First-principles data

Q: What does DFT (PBE) give for Ti6CN5 in C2/m, monoclinic?
A: The lattice parameter a is 5.221 angstrom, the cell length b is 9.039 angstrom, the c lattice constant is 5.220 angstrom, the density ρ is 5.281 g/cm³, the average nearest-neighbor distance is 2.110 angstrom and the lattice angle β of the conventional cell is 109.5 degrees.

Q: What does PBE+D3(BJ) give for Lu2SeS in P4/mmm, tetragonal?
A: The mean atomic volume is 20.3 Å3/atom.

Task: estimate the HSE06@PBE result for a neutral Cl vacancy in rock-salt NaCl in Fm-3m (32-atom cell).
Answer: calculated largest energy gap near the Fermi level 4.753 eV, calculated ε(lowest unoccupied) − ε(highest occupied) 0.848 eV, total spin moment per cell 1 Bohr magnetons and largest local spin magnetic moment μ_spin 0.014 Bohr magnetons
In the lab, undoped NaCl (Fm-3m) shows a band gap of 8.8 eV (single crystal, approximate, from Wannier-Mott exciton series limit).

Task: estimate the DFT (PBEsol) result for magnesium germanium nitride in R3m, rhombohedral.
Answer: Hill shear modulus 69.98 GPa, Hill-averaged Young's modulus 179.8 GPa, C11 261.2 GPa, C12 94.07 GPa and C13 59.96 GPa